First-principles data

Al4Sb3As [P-43m], B on Sb's site, an ordered alloy by r2SCAN+rVV10 => N_unpaired (q = -1) 1, N_unpaired (q = -2) 0.0, local magnetic moment on the B atom in charge state -1, within its PAW sphere 0.19 Bohr magnetons
ordered Ga₀.₅Al₀.₅Sb [P4̄m2], substitutional zirconium on the aluminum site (ZrAl), ordered alloy by r2SCAN+rVV10 => N_unpaired (q = +1) 0.0, N_unpaired (q = 0) 1, local magnetic moment on the Zr atom in charge state 0, within its PAW sphere 0.53 Bohr magnetons
corundum-type Ga₂O₃, argon in an interstitial position (Arᵢ) by r²SCAN (remark: the spin is unsure; a lower state may be missing) => N_unpaired (q = +3) 1, N_unpaired (q = +2) 0.0, N_unpaired (q = 0) 0.0, local magnetic moment on the Ar atom in charge state +3, within its PAW sphere 0.01 Bohr magnetons
PbZrO3 [Pbam], Co on Pb's site, on the 4g site with 4 O neighbours at a mean 2.50 Å by r²SCAN => N_unpaired (q = -3) 0.0, local magnetic moment on the Co atom in charge state +4, within its PAW sphere 2.10 Bohr magnetons, local magnetic moment on the Co atom in charge state +3, within its PAW sphere 1.69 Bohr magnetons, local magnetic moment on the Co atom in charge state +1, within its PAW sphere 1.76 Bohr magnetons, local magnetic moment on the Co atom in charge state 0, within its PAW sphere 1.02 Bohr magnetons, local magnetic moment on the Co atom in charge state -1, within its PAW sphere 1.95 Bohr magnetons
ordered Mg₀.₁₂₅Zn₀.₈₇₅Se [F4̄3m], substitutional indium on the zinc site (InZn), chemically ordered alloy, 4b site, 4 Se neighbors, mean bond length 2.47 Å by r²SCAN => N_unpaired (q = +1) 0.0, N_unpaired (q = 0) 1
zircon-type ZrSiO₄, cobalt in an interstitial position (Coᵢ) by r²SCAN (remark: a lower state may be missing) => N_unpaired (q = +3) 0.0, N_unpaired (q = +1) 2, N_unpaired (q = 0) 1, N_unpaired (q = -1) 0.0, N_unpaired (q = -3) 0.0, local magnetic moment on the Co atom in charge state +1, within its PAW sphere 1.90 Bohr magnetons
tetragonal BaTiO₃ [P4mm], substitutional lithium on the titanium site (LiTi) by r²SCAN (remark: the perfect host is probably unstable at 0 K) => N_unpaired (q = 0) 1, N_unpaired (q = -1) 0.0, N_unpaired (q = -3) 0.0
ordered Mg₀.₇₅Cd₀.₂₅Te [P4̄3m], substitutional antimony on the tellurium site (SbTe), ordered alloy by r2SCAN+rVV10 (remark: the spin is unsure) => N_unpaired (q = +3) 0.0, N_unpaired (q = +2) 1, N_unpaired (q = 0) 1, N_unpaired (q = -1) 0.0, local magnetic moment on the Sb atom in charge state +2, within its PAW sphere 0.27 Bohr magnetons, local magnetic moment on the Sb atom in charge state 0, within its PAW sphere 0.26 Bohr magnetons